First-principles data

tetragonal Mo5PtB2 in I4/mcm / GGA-PBE / volume: 13.3 Å³/atom